* ordered WS$_{1.25}$Se$_{0.75}$ (P3m1), (0001) plane strained biaxially by -3%: AM05 conduction-band effective mass 0.50 m0
* SnO2 (P42/nmc): GGA-PBEsol conduction-band effective mass 0.15 m0 [experiment: SnO2 (P42/mnm): electron mass 0.3 m_e (density-of-states)]
* ordered Ga$_{0.5}$Al$_{0.5}$P$_{0.5}$As$_{0.5}$ (Pmm2): rSCAN conduction-band effective mass 0.33 m0
* Ag$_3$CuCl$_2$Br$_2$ (R$\bar{3}$m): r2SCAN+D3(BJ) conduction-band effective mass 0.25 m0
* Na$_2$WO$_4$ (Fd$\bar{3}$m), (001) plane strained biaxially by +0.8%: LDA conduction-band effective mass 0.54 m0
* ordered Mo$_{0.75}$W$_{0.25}$S$_2$ (Imm2), -0.75% [001] uniaxial strain: PBE+D3(BJ) (remark: doubtful) conduction-band effective mass 0.56 m0
* SnHf$_3$Se$_8$ (P$\bar{4}$): WC conduction-band effective mass 0.57 m0
* ordered W$_{0.75}$Mo$_{0.25}$SeTe (Pm), +2.4% [100] uniaxial strain: LDA conduction-band effective mass 0.56 m0
* cubic perovskite PbSnO3 (Pm-3m): vdW-DF-C09 conduction-band effective mass 0.22 m0
* ordered MgHf$_{0.5}$Zr$_{0.5}$O$_3$ (I4/m): GGA-PBEsol conduction-band effective mass 0.33 m0
* Sn$_3$N$_4$ (P31c): GGA-PBEsol (remark: doubtful: the gap is so narrow that the bands may be inverted) conduction-band effective mass 0.09 m0
* LuYIn$_2$O$_6$ (Imm2): LDA conduction-band effective mass 0.36 m0